Computed values

Task: estimate the r²SCAN+rVV10 result for Ca-Sn co-doped h-BN-like GaN (25% Ca, 25% Sn of cation sites), constrained to be planar (zero external stress, random alloy modelled by one Ga24Ca12Sn12N48 SQS).
Answer: effective coordination number of N 3.7 and mean bond length around N 2.075 Å

Task: estimate the r²SCAN+rVV10 result for ZB GaN containing 4.17% beryllium and 4.17% titanium (cation basis) (zero external stress, random alloy modelled by one Ga44Be2Ti2N48 SQS).
Answer: effective coordination number of N 4.0 and mean bond length around N 1.936 Å

Task: estimate the r²SCAN+rVV10 result for rock salt AlN with Ga on 4.17% of the cation sites and Lu on 4.17% of the cation sites (stress-free, one quasi-random Al44Ga2Lu2N48 cell).
Answer: effective coordination number of N 5.9 and mean bond length around N 2.036 Å

Task: estimate the r²SCAN+rVV10 result for In-La co-doped h-BN-like AlN (8.33% In, 8.33% La of cation sites), constrained to be planar (zero external stress, random alloy modelled by one Al40In4La4N48 SQS).
Answer: effective coordination number of N 3.8 and mean bond length around N 1.958 Å